compound; space group; system; method; remark; result
amorphous InGaZnO4 with 6.9 OH per nm²; -; "band of the C-C stretch of CH3 bonded to C (mixed with the rock of CH3 bonded to C; the higher in wavenumber of 2 such; one mode per cell) at the reacting site before the step O-AlMe(OiPr)* + H2O → O-Al(OH)(OiPr)* + CH4 (earlier: AlMe2(OiPr) monomer binds at O-H and loses Me as CH4), 1.2 nm² cell"; DFT-PBEsol; "such values missed their lab check in r2SCAN+rVV10; one small patch, and a learned potential made the glass"; harmonic wavenumber 1133 cm-1
aqueous Si–Si hydrolysis of the silicon model cluster Si(SiH3)F2–SiH3; -; associative route in pure H₂O, 4 explicit waters in addition to the reactants; ωB97M-V/SMD//B3LYP-D4; this method missed its lab check; "Gibbs energy of the reactant complex relative to the separated reactants (25 °C) 23.8 kJ/mol; Gibbs energy of the first transition state relative to the separated reactants (Si-O forms and H transfer, 25 °C) 40.2 kJ/mol; Gibbs energy of the intermediate relative to the separated reactants (adduct, 25 °C) 26.7 kJ/mol; Gibbs energy of the second transition state relative to the separated reactants (Si-Si breaks and H transfer, 25 °C) 74.0 kJ/mol; Gibbs energy of the product complex relative to the separated reactants (25 °C) -103.6 kJ/mol"
α-Al2O3; -; Cd at the Al position, charge +1, spin 1, about C3 symmetry, nucleus: Cd with 6 O at 2.04 to 2.15 Å, part of the defect, 2.15 Å from the atom with the most spin; DD-PBE0 on HSE06 geometries; the isotropic part lacks core polarization; "isotropic ¹¹¹Cd hyperfine coupling a 543 MHz; axial ¹¹¹Cd hyperfine coupling b (A∥ = a + 2b) 4.35 MHz"
gaseous [TaF5]2; -; name: tantalum pentafluoride dimer; binary-encounter-Bethe (BEB) theory on G0W0 levels//ωB97X-D3(BJ); not checked against measurements; "electron-impact ionization rate coefficient (Maxwellian electrons, kT = 2 eV) 3e-17 m³/s; electron-impact ionization rate coefficient (Maxwellian electrons, kT = 3 eV) 6.2e-16 m³/s; electron-impact ionization rate coefficient (Maxwellian electrons, kT = 5 eV) 8.1e-15 m³/s; electron-impact ionization rate coefficient (Maxwellian electrons, kT = 10 eV) 7e-14 m³/s"
amorphous GaZnO_x (Ga/Zn = 1/2); -; "O atom (bonded to 1 Ga and 3 Zn; 3.84 Å from the defect) at interstitial H (charge +1; as a hydroxyl; nearest metals Ga at 2.2 Å, Ga at 2.4 Å, Zn at 2.5 Å, Zn at 2.7 Å and Zn at 2.9 Å)"; DFT-r2SCAN; "such values missed their lab check; a learned potential made the glass"; "quadrupole coupling C_Q of ¹⁷O -2.17 MHz; field-gradient asymmetry η 0.73"
interstitial O near the interface of amorphous Al2O3 on amorphous InGaZnO4; -; 4.4 Å into the amorphous InGaZnO4 from interface 1, bonded to 2 O at charge +2, bonded to 2 Ga + 1 Zn at charge -2; DFT-HSE06; "one site in one model; a metastable level; includes a wider rearrangement of the stack; its depth differs with its charge; this method missed its lab check; includes rebonding"; mass-weighted displacement ΔQ between the charge states (+2/+1) 26.1 amu^½ Å
monoclinic HfO2; P2_1/c, No. 14; W at the Hf position adjacent to La at the Hf position, lowest formation energy configuration for each q; DFT-r2SCAN; "the supercell may bias an open shell's anisotropy; not checked against measurements"; "lowest principal value of the elastic dipole (positive if it expands the crystal) (charge 0) 6.9 eV; middle principal value of the elastic dipole (positive if it expands the crystal) (charge 0) 13.9 eV; highest principal value of the elastic dipole (positive if it expands the crystal) (charge 0) 16.6 eV"
monoclinic (P21/c) HfO2 with La on 6.25% of the cation sites and Nb on 6.25% of the cation sites; -; clamped to the polar phase's (001) plane at -2% biaxial strain, in its own lowest orientation, one quasi-random Hf28La2Nb2O64 cell; HSE06 on r2SCAN+rVV10 geometries; not checked against measurements; energy relative to the polar Pca21 film -34.7 meV per formula unit
bare Cu2O(111); -; "surface Cu atom (bonded to O, and to N of the adsorbate; 0.3 Å below the adsorbate-free surface's top heavy atom) beside intact adsorbed SiMe2(NMe2)2, coverage 0.81 per nm²"; r2SCAN+rVV10; "another termination may be more stable; the surface is metastable, as it has a lower form"; "bond length Cu-O 1.88 Å; bond length Cu-N (to the adsorbate) 1.97 Å"
α-cristobalite SiO2(101) surface with 4.9 single silanol groups per nm²; -; "band of the O-H stretch of hydrogen-bonded OH bonded to Si (the lower in wavenumber of 2 such; one mode per cell) at the reacting site before the step O-Ru(C5H5)(CO)2* + H2O → O-Ru(OH)(CO)2* + CpH (earlier: RuCpEt(CO)2 binds at O-H and loses Et as C2H6), A_cell = 1.6 nm²"; r2SCAN+rVV10; such values missed their lab check in r2SCAN+rVV10; "harmonic wavenumber 3472 cm-1; harmonic wavenumber with D in place of H 2532 cm-1"
SiCl4 adsorbate on CoSi2(111) (Si termination) precovered with diisopropyl-diazabutadiene at 0.7 nm⁻²; -; 1.49 nm² cell, iPr-dad: 1,4-diisopropyl-1,4-diazabutadiene; r2SCAN+rVV10//rev-vdW-DF2; "the same calculation in rev-vdW-DF2 missed its lab check on clean surfaces; the clean surface's cell may differ in width"; change in adsorption energy from the clean surface (positive if weaker) -0.11 eV
cation-codoped polar orthorhombic Hf0.5Zr0.5O2 containing Mg (3.12% of cation sites) and Ta (6.25% of cation sites); -; fully relaxed (zero stress), one Zr15Hf14Ta2MgO64 SQS realization, single ferroelectric domain, Voigt axes 1 ∥ long lattice vector and 3 ∥ P counted from fluorite; r2SCAN+rVV10; not checked against measurements; "elastic constant C11 380 GPa; elastic constant C22 397 GPa; elastic constant C33 386 GPa; elastic constant C23 127 GPa; elastic constant C13 109 GPa; elastic constant C12 146 GPa"